| formula | symmetry | system | method | remark | result |
|---|---|---|---|---|---|
| Ag3 S8 Te1 Y3 | R-3m, No. 166 | - | r2SCAN+SOC | - | number density of carriers of each sign without doping at 900 K 1e+16 cm⁻³ |
| Bi1 In2 Se4 | Imma, No. 74 | absolute temperature 300 K | r2SCAN+rVV10 | - | median mean free path of heat-carrying phonons 12 nm; median velocity of the phonons responsible for heat conduction 1.3 km s⁻¹; thermal-conductivity-weighted median phonon lifetime 9.9 ps |
| Ba3 Ca1 Ge2 O8 | P-3m1, No. 164 | holes | HSE06+SOC | The holes are so heavy that they may hop rather than move in bands, which the calculation assumes | S (300 K, doping 1e+18 cm⁻³) 767 uV/K; S (300 K, doping 1e+19 cm⁻³) 569 uV/K; S (300 K, doping 1e+20 cm⁻³) 371 uV/K; S (300 K, doping 1e+21 cm⁻³) 178 uV/K |
| perovskite HoVO3 | - | absolute temperature 600 K | r2SCAN+U | - | third-order anharmonic force in classically sampled thermal configurations as a percent of the harmonic force 21; percentage contribution of four-phonon processes to the scattering of heat-carrying phonons 11; coherence contribution to lattice thermal conductivity in percent 19 |
| Au1 Mg1 O2 | Cmmm, No. 65 | - | r²SCAN | may be too low, without LO-TO splitting | upper limit of the phonon spectrum 693 cm⁻¹ |
| B1 C1 Ca3 Cl2 N1 | Pnma, No. 62 | - | r²SCAN | - | mean vibrational wavenumber of the Ca sublattice 196 cm⁻¹; mean vibrational wavenumber of the B sublattice 727 cm⁻¹; mean vibrational wavenumber of the C sublattice 544 cm⁻¹; mean vibrational wavenumber of the N sublattice 499 cm⁻¹; mean vibrational wavenumber of the Cl sublattice 161 cm⁻¹ |
| orthorhombic perovskite terbium orthoferrite | - | absolute temperature 600 K | r2SCAN+U | - | 50% thermal conductivity accumulation frequency at 100 nm grain size 68 cm⁻¹; 90% thermal conductivity accumulation frequency at 100 nm grain size 325 cm⁻¹ |
| Zn2TiO4 (zinc orthotitanate) | Imma, No. 74 | n-type carriers | r2SCAN+SOC | - | S (300 K, doping 1e+18 cm⁻³) -506 uV/K; S (300 K, doping 1e+19 cm⁻³) -311 uV/K; S (300 K, doping 1e+20 cm⁻³) -139 uV/K; S (300 K, doping 1e+21 cm⁻³) -56 uV/K |